DFT results

When Co_Ni in NiSi2 (nickel disilicide) in Fm-3m is calculated with PBEsol + defect scattering theory (remark: not checked against measurements; the real crystal may never be dilute in its defects), the residual resistivity in the dilute limit is 1.11 μΩ cm per at.%.
We ran PBEsol + defect scattering theory on H_i in NiAl (nickel monoaluminide) in Pm-3m (remark: not checked against measurements) and found that its residual resistivity in the dilute limit is 1.45 μΩ cm per at.%.
When As_Cu in Cu (copper) in Fm-3m is calculated with r2SCAN + defect scattering theory, the residual resistivity in the dilute limit is 6.17 μΩ cm per at.%.
When Cl_Si in Ti5Si3 (pentatitanium trisilicide) in P6_3/mcm is calculated with RPBE + defect scattering theory (remark: not checked against measurements; only the initial slope, as a whole at.% may add far less), the residual resistivity in the dilute limit (averaged over directions) is 22.7 μΩ cm per at.%.